With DFT (r2SCAN), we obtain for In$_{2}$TeS (R3m) an enthalpy of formation of -0.4 eV per atom. With hybrid DFT (HSE06), we obtain for Lu$_{4}$PdPt$_{3}$P$_{4}$ (Fmm2) an enthalpy of formation of -1.4 eV per atom. With WC, we obtain for ScPtAs (F$\bar{4}$3m) an enthalpy of formation of -1.1 eV per atom. Calculations on Fr$_{2}$Tl$_{2}$I$_{3}$Br (Pm) with DFT-PBEsol yield an enthalpy of formation of -1.2 eV per atom. With PBEsol+D3, we obtain for Na$_{2}$CdO$_{2}$ (I4/mmm) an enthalpy of formation of -1.3 eV per atom. With DFT (r2SCAN), we obtain for Al2Ge2O7 (C2/m) an enthalpy of formation of -2.4 eV per atom. With r²SCAN-L, we obtain for VMoSSe3 (P3m1) (remark: doubtful: it includes the strain energy of another functional's geometry) an enthalpy of formation of -0.8 eV per atom. Calculations on SrTiP2O8 (C2/m) with hybrid DFT (HSE06) yield an enthalpy of formation of -2.9 eV per atom. Calculations on L12 CrPd$_{3}$ with rVV10 (remark: not the ground state) yield an enthalpy of formation of 0.0 eV per atom. Calculations on InBr$_{2}$I (C2/m) with DFT (LDA) yield an enthalpy of formation of -0.7 eV per atom. With LAK, we obtain for α-ZrSi (Pnma) (remark: doubtful: it includes the strain energy of another functional's geometry) an enthalpy of formation of -0.9 eV per atom. As measured, it has a formation enthalpy of -37 kcal/mol (FeB type, 298 K). With r²SCAN+SOC, we obtain for HfTi5N6 (P-6m2) an enthalpy of formation of -1.8 eV per atom. Calculations on Cd3Mg3S5Te (P3m1) with DFT-PBEsol yield an enthalpy of formation of -1.0 eV per atom. Calculations on LuCuSn (P6$_{3}$mc) with PET-MAD-S 1.6 (machine-learned potential) yield an enthalpy of formation of -0.6 eV per atom. Calculations on Ta$_{4}$SiC$_{2}$Sb (P$\bar{6}$m2) with rSCAN (remark: doubtful: it includes the strain energy of another functional's geometry) yield an enthalpy of formation of -0.5 eV per atom. With PET-OMat-S (machine-learned potential), we obtain for ZnCdSb$_{4}$ (Pc) an enthalpy of formation of 0.0 eV per atom. Calculations on Sc3Zn4Si2 (P-62m) with vdW-DF-cx yield an enthalpy of formation of -0.6 eV per atom. With SevenNet-0 (machine-learned potential), we obtain for CdSiF$_{6}$ (Fm$\bar{3}$m) an enthalpy of formation of -2.8 eV per atom. With mBEEF, we obtain for NbSi3CGe3 (Amm2) an enthalpy of formation of 0.3 eV per atom. With DFT (LDA), we obtain for K2PbSnSb2 (P3m1) an enthalpy of formation of -0.4 eV per atom. Calculations on CaY2InS (P4/mmm) with WC yield an enthalpy of formation of -1.0 eV per atom. With PET-OMat-S (machine-learned potential), we obtain for Lu$_{3}$N$_{2}$ (R$\bar{3}$m) an enthalpy of formation of -1.5 eV per atom. With DFT (r2SCAN), we obtain for Lu2Cu2S2TeSe (Cm) an enthalpy of formation of -1.4 eV per atom. Calculations on Hf$_{2}$ZrN (Immm) with DFT (LDA) (remark: doubtful: it includes the strain energy of another functional's geometry) yield an enthalpy of formation of -1.2 eV per atom. With DFT-PBEsol, we obtain for NaAg$_{2}$Cl$_{3}$ (Immm) an enthalpy of formation of -0.8 eV per atom. Calculations on Cd$_{5}$S$_{4}$Se (Cm) with DFT (r2SCAN) yield an enthalpy of formation of -0.8 eV per atom. With DFT-PBEsol, we obtain for MoNi2Al3 (P4/mmm) an enthalpy of formation of -0.5 eV per atom. Calculations on TiTaAl$_{2}$ (Cmmm) with SCAN yield an enthalpy of formation of -0.4 eV per atom. Calculations on HfTi$_{2}$Ir$_{9}$ (P$\bar{3}$m1) with TM yield an enthalpy of formation of -0.7 eV per atom. Calculations on Ca$_{4}$Pd (Pm$\bar{3}$m) with DFT (LDA) yield an enthalpy of formation of -0.3 eV per atom. Calculations on TaMo$_{2}$ (P4/mmm) with vdW-DF-C09 (remark: doubtful: it includes the strain energy of another functional's geometry) yield an enthalpy of formation of -0.2 eV per atom. With MACE-MPA-0 (machine-learned potential), we obtain for WV$_{5}$N$_{3}$ (P3m1) an enthalpy of formation of -0.7 eV per atom.